Calculated properties

Formula & System & Functional & Remark & Result \\
\hline
a-In–Ga–Zn–O with cation ratio In:Ga:Zn = 2:3:1 & O atom (neighbours Ga at 1.89 Å (which has 4 O), In at 2.08 Å (6 O), In at 2.12 Å (6 O); 3.74 Å from the defect) at interstitial H (charge -1; as H on metal; nearest metals Ga at 1.9 Å, Ga at 2.0 Å, In at 2.0 Å, Zn at 2.6 Å and In at 3.3 Å) & r2SCAN & such values missed their lab check; a learned potential made the glass; usually not the lowest form at this charge & ¹⁷O quadrupolar coupling constant C_Q 4.40 MHz; EFG asymmetry parameter η 0.44 \\
amorphous indium-gallium oxide (3:1 In:Ga) & O atom (bonded to 3 In; to 4 In without the defect; 3.12 Å from the defect) at an O vacancy with one H 3.2 Å away (charge -1; as H on metal; the missing O was bonded to 4 In; the metals nearest to the vacant site are In at 1.8 Å, In at 1.8 Å, In at 2.4 Å, In at 3.8 Å and In at 3.8 Å) & HSE06 on r2SCAN geometries & such values missed their lab check; a learned potential made the glass; metals trap two of the electrons, and in HSE06 such forms are almost never as stable as charge +1; the sign means little, as η is near 1 & ¹⁷O quadrupolar coupling constant C_Q -4.57 MHz \\
amorphous gallium-zinc oxide (1:1 Ga:Zn) & O atom (bonded to 3 Ga and 1 Zn at 1.90 to 2.12 Å), defect-free, quenched sample 4 & r2SCAN & such values missed their lab check; a learned potential made the glass & ¹⁷O quadrupolar coupling constant C_Q 3.07 MHz; EFG asymmetry parameter η 0.50 \\
amorphous indium-zinc oxide (1:5 In:Zn) & O atom (bonded to 4 Zn; 2.86 Å from the defect) at an O vacancy holding one H (charge +1; as H on metal; the missing O was bonded to 4 Zn; nearest metals Zn at 1.9 Å, Zn at 2.0 Å, Zn at 2.0 Å, Zn at 2.6 Å and In at 3.0 Å) & HSE06 on r2SCAN geometries & such values missed their lab check; a learned potential made the glass & ¹⁷O quadrupolar coupling constant C_Q 4.14 MHz \\
amorphous indium-zinc oxide (1:2 In:Zn) & O atom (of a hydroxyl; neighbours In at 2.10 Å (which has 6 O), Zn at 2.11 Å (4 O), Zn at 2.43 Å (5 O); H at 0.968 Å; 0.97 Å from the defect) at interstitial H (charge +1; as a hydroxyl; nearest metals Zn at 2.5 Å, In at 2.6 Å, Zn at 2.6 Å, Zn at 2.6 Å and In at 3.0 Å) & HSE06 on r2SCAN geometries & such values missed their lab check; a learned potential made the glass; includes a lasting rearrangement of the glass & ¹⁷O quadrupolar coupling constant C_Q -6.54 MHz; EFG asymmetry parameter η 0.45 \\
amorphous In-Ga oxide (In:Ga = 1:5) & O atom (bonded to 1 In and 2 Ga; 3.49 Å from the defect) at an O vacancy holding one H (charge -1; as H on metal; the missing O was bonded to 1 In and 2 Ga; nearest metals Ga at 1.6 Å, In at 1.7 Å, Ga at 2.2 Å, Ga at 3.3 Å and In at 3.4 Å) & HSE06 on r2SCAN geometries & such values missed their lab check; a learned potential made the glass; metals trap two of the electrons, and in HSE06 such forms are almost never as stable as charge +1; includes a lasting rearrangement of the glass & ¹⁷O quadrupolar coupling constant C_Q -5.19 MHz \\
a-In–Ga–Zn–O with cation ratio In:Ga:Zn = 1:2:1 & O atom (bonded to 2 In and 1 Ga; to 3 In without the defect; 2.54 Å from the defect) at an O vacancy holding one H (charge -1; as H on metal; the missing O was bonded to 1 In and 2 Ga; nearest metals Ga at 1.9 Å, Ga at 1.9 Å, Zn at 3.0 Å, Ga at 3.1 Å and Ga at 3.2 Å) & HSE06 on r2SCAN geometries & such values missed their lab check; a learned potential made the glass; it may ionize in a larger cell; metals trap two of the electrons, and in HSE06 such forms are almost never as stable as charge +1; includes a lasting rearrangement of the glass & ¹⁷O quadrupolar coupling constant C_Q -6.13 MHz \\
amorphous indium-zinc oxide (2:1 In:Zn) & O atom (bonded to 2 In and 2 Zn; 2.75 Å from the defect) at an O vacancy holding one H (charge -1; as H on metal; the missing O was bonded to 2 In and 2 Zn; nearest metals Zn at 2.1 Å, Zn at 2.2 Å, In at 2.5 Å, In at 2.5 Å and In at 3.2 Å) & HSE06 on r2SCAN geometries & such values missed their lab check; a learned potential made the glass; the structure isn't a minimum in HSE06; it may ionize in a larger cell; metals trap two of the electrons, and in HSE06 such forms are almost never as stable as charge +1; includes a lasting rearrangement of the glass & ¹⁷O quadrupolar coupling constant C_Q 2.38 MHz \\
amorphous gallium-zinc oxide (5:1 Ga:Zn) & O atom (of a hydroxyl; neighbours Ga at 1.83 Å (which has 4 O), Ga at 2.06 Å (5 O); H at 0.973 Å; 0.97 Å from the defect) at interstitial H (charge +1; as a hydroxyl; nearest metals Ga at 2.4 Å, Zn at 2.6 Å, Ga at 2.6 Å, Zn at 3.1 Å and Ga at 3.1 Å) & HSE06 on r2SCAN geometries & such values missed their lab check; a learned potential made the glass; includes a lasting rearrangement of the glass; the sign means little, as η is near 1 & ¹⁷O quadrupolar coupling constant C_Q 6.93 MHz; EFG asymmetry parameter η 0.92 \\
amorphous In2O3 & O atom (bonded to 3 In; 3.75 Å from the defect) at an O vacancy (charge +2; the missing O was bonded to 4 In; nearest metals In at 2.1 Å, In at 2.1 Å, In at 2.6 Å, In at 3.0 Å and In at 3.5 Å) & HSE06 on r2SCAN geometries & such values missed their lab check; a learned potential made the glass & ¹⁷O quadrupolar coupling constant C_Q 5.48 MHz \\
amorphous gallium-zinc oxide (2:1 Ga:Zn) & O atom (bonded to 1 Ga and 2 Zn; 2.78 Å from the defect) at an O vacancy (charge +2; the missing O was bonded to 2 Ga and 1 Zn; nearest metals Zn at 2.2 Å, Ga at 2.7 Å, Ga at 3.3 Å, Ga at 3.5 Å and Zn at 3.5 Å) & LAK on r2SCAN geometries & such values missed their lab check; a learned potential made the glass & ¹⁷O quadrupolar coupling constant C_Q 4.74 MHz \\
amorphous In-Zn oxide (In:Zn = 5:1) & O atom (bonded to 2 In and 2 Zn; 3.25 Å from the defect) at an O vacancy (charge +2; the missing O was bonded to 2 In and 2 Zn; nearest metals Zn at 2.3 Å, In at 2.4 Å, In at 2.4 Å, Zn at 2.7 Å and In at 3.8 Å) & HSE06 on r2SCAN geometries & such values missed their lab check; a learned potential made the glass & ¹⁷O quadrupolar coupling constant C_Q 1.48 MHz \\